First-principles data

When Sn_In in Hf5NbIn2 (space group C2/m, no. 12) (1 out of 8) is calculated with r²SCAN, the substitution energy is -0.1 eV. We ran TM on Mn_V (site 1 of 2) in V3Cr5 (space group Cmmm, no. 65) (1 out of 12) (remark: doubtful: it includes the strain energy of another functional's geometry) and found that its substitution energy is -0.1 eV. When P_C in α-titanium aluminium carbide 312 (1 out of 16) is calculated with optB88-vdW (remark: doubtful: it includes the strain energy of another functional's geometry), the substitution energy is 1.2 eV. We ran r²SCAN on N_O (next to 1 Ga) in Ca2MnGaO5 (space group Cm, no. 8) (1 out of 20) and found that its substitution energy is 3.9 eV. When Sb substituting for S (site 1 of 3) in MgZn5S3Te3 (space group P3m1) (1 in 9) is calculated with r²SCAN, the substitution energy is 2.5 eV. We ran GGA-PBEsol on Cd_W in tetragonal tungstia (space group P4/ncc, no. 130) (1 out of 8) (remark: doubtful) and found that its substitution energy is 12.1 eV. We ran HSE on Sb_Cu in ilmenite-type CuVO3 (space group R-3, no. 148) (1 out of 8) (remark: doubtful: it includes the strain energy of another functional's geometry) and found that its substitution energy is -0.4 eV. We ran HSE on Ga_Al (site 2 of 2) in Fe4Al3Ge (space group P4/mmm, no. 123) (1 out of 12) (remark: doubtful: the cell isn't fully relaxed) and found that its substitution energy is -0.4 eV.